Computed values

Within RPBE//rev-vdW-DF2, the dissociation of adsorbed TaI5 into adsorbed TaI4 and I on the H-covered, Si-terminated TaSi2(10-12) surface (13.8 H nm⁻²) (1.53 nm² cell) (remark: the surface itself rearranges; the layer rearranges into a higher form than its reference, and a lower one may exist; the reactant is unbound in this method, so this means little) is found to have a forward barrier E_a,fwd, referenced to the adsorbed reactant of 1.30 eV.

Within RPBE//rev-vdW-DF2, the reaction Ru(C2H5)Cp(CO)2* → Ru(C2H5)Cp(CO)* + CO* on Ru(0001) precovered with 7.5 CO per nm² (1.59 nm² cell) (remark: the reactant is unbound in this method, so this means little) is found to have a forward barrier E_a,fwd, referenced to the adsorbed reactant of 0.38 eV.

the reaction RuF4* → RuF3* + F* on Al/Ru-terminated RuAl(110) was studied in optB88-vdW//rev-vdW-DF2 (remark: the same calculation in rev-vdW-DF2 missed its lab check), where its forward barrier E_a,fwd, referenced to the adsorbed reactant equals 0.52 eV.

Within r2SCAN+rVV10//rev-vdW-DF2, the reaction BHOC(CF3)(CHC(CF3)(O))* → hfac* + BH* on Rh(100) (hfac: hexafluoroacetylacetonate) (remark: the same calculation in rev-vdW-DF2 missed its lab check; further bonds break past the saddle) is found to have a forward barrier E_a,fwd, referenced to the adsorbed reactant of 0.72 eV.

Within RPBE//rev-vdW-DF2, the reaction Ni(EtCp)* → Ni(cyclo[C(CHCH3)CHCHCHCH])* + H* on Ni/Si-terminated NiSi(010) (axes b < a < c) (remark: the barrier may be too low, as DFT didn't follow the whole path) is found to have a forward barrier E_a,fwd, referenced to the adsorbed reactant of 0.91 eV.

Within RPBE//rev-vdW-DF2, the reaction Zr(CH3O)(MeCp)2(CH3)* → Zr(CH3O)(MeCp)(CH3)* + (MeCp)* on Al-terminated D023-ZrAl3(110) (remark: the saddle is mainly another motion than the bond's breaking; the reactant is unbound in this method, so this means little) is found to have a forward barrier E_a,fwd, referenced to the adsorbed reactant of 1.15 eV.

Within r2SCAN+rVV10//rev-vdW-DF2, the cleavage of cyclo[CH(SiH)CHCHCHCH]* to cyclo[CH(Si)CHCHCHCH]* + H* on HfSi(210), Si termination, with axis lengths b < c < a (remark: the same calculation in rev-vdW-DF2 missed its lab check) is found to have a forward barrier E_a,fwd, referenced to the adsorbed reactant of 0.69 eV.

Within RPBE//rev-vdW-DF2, the reaction CH3CH2I* → CH3CHI* + H* on Mo(110) precovered with 8.9 Cl per nm² (1.12 nm² cell) (remark: the layer rearranges into a higher form than its reference, and a lower one may exist; the reactant is unbound in this method, so this means little) is found to have a forward barrier E_a,fwd, referenced to the adsorbed reactant of 3.01 eV.

Within r2SCAN+rVV10//rev-vdW-DF2, decomposition of surface-bound SiHOC(CH3)(CHC(CH3)(O)) to adsorbed acetylacetonate and adsorbed SiH on iridium (100) (acac: acetylacetonate) (remark: the same calculation in rev-vdW-DF2 missed its lab check) is found to have a forward barrier E_a,fwd, referenced to the adsorbed reactant of 0.30 eV.

Within RPBE//rev-vdW-DF2, the reaction Ti(CH3CH(CH3)O)3* → Ti(CH3CH(CH3)O)2* + CH3CH(CH3)O* on Si/Ti-terminated C54-TiSi2(131) (axes a < b < c) (remark: the barrier may be too low, as DFT didn't follow the whole path) is found to have a forward barrier E_a,fwd, referenced to the adsorbed reactant of 1.44 eV.

the process Mo(NH3)Br3(a) → Mo(HBr)(NH2)Br2(a) on a β-Mo2N(001) slab terminated by Mo/N was studied in r2SCAN+rVV10//rev-vdW-DF2 (remark: the same calculation in rev-vdW-DF2 missed its lab check; may include the slab's own magnetism; the barrier may be too low, as DFT didn't follow the whole path; the barrier may be far too high, as the path may not begin at the reactant's lowest pose), where its forward barrier E_a,fwd, referenced to the adsorbed reactant equals 2.31 eV.

Within RPBE//rev-vdW-DF2, the reaction Mo(cyclo[CCHCHCHCHCH])(C6H6)* → Mo(C6H6)* + cyclo[CCHCHCHCHCH]* on Si-terminated Mo5Si3(110) is found to have a forward barrier E_a,fwd, referenced to the adsorbed reactant of 0.98 eV.

Within r2SCAN+rVV10//rev-vdW-DF2, the reaction AlH2(dmap)* → AlH2* + dmap* on Al/Cu-terminated θ-CuAl2(101) (dmap: 1-dimethylamino-2-propoxide) (remark: the same calculation in rev-vdW-DF2 missed its lab check; a bond is so stretched that an adsorbate may be little more than its pieces; the barrier may be far too high, as the path may not begin at the reactant's lowest pose; DFT didn't follow the whole path) is found to have a forward barrier E_a,fwd, referenced to the adsorbed reactant of 1.20 eV.

Within optB88-vdW//rev-vdW-DF2, fluorine transfer to the surface (MoF6* → MoF5* + F*) on tetragonal MoSi2(112) with Si termination and an initial F adatom density of 7.3 nm⁻² (1.24 nm² cell) (remark: the same calculation in rev-vdW-DF2 missed its lab check on clean surfaces' barriers; the surface itself rearranges; the layer rearranges into a higher form than its reference, and a lower one may exist; may include a further rebuilding of the surface; the saddle is mainly another motion than the bond's breaking) is found to have a forward barrier E_a,fwd, referenced to the adsorbed reactant of 0.40 eV.

Within optB88-vdW//rev-vdW-DF2, F elimination from adsorbed RhF6 to adsorbed RhF5 on Si-terminated RhSi(011) (MnP-type, lattice axes b < a < c) carrying 7.6 I/nm² (1.58 nm² cell) (remark: the same calculation in rev-vdW-DF2 missed its lab check on clean surfaces' barriers; the layer rearranges into a higher form than its reference, and a lower one may exist) is found to have a forward barrier E_a,fwd, referenced to the adsorbed reactant of 0.26 eV and a difference in gas-referenced transition-state energy between the covered and clean surfaces (covered − clean) of 2.04 eV.

Within r2SCAN+rVV10//rev-vdW-DF2, the reaction SiHF3* → SiF3* + H* on Si-terminated ZrSi2(021) (axes c < a < b) (remark: the same calculation in rev-vdW-DF2 missed its lab check) is found to have a forward barrier E_a,fwd, referenced to the adsorbed reactant of 0.23 eV and an E_TS − E(gas-phase reactant) of -0.01 eV.